Neutral interstitial O (O_i) in thorite (ThSiO4) (36-atom supercell) was studied in r2SCAN+D4, where its calculated largest gap near E_F equals 5.001 eV and its calculated HOMO-LUMO gap equals 5.001 eV.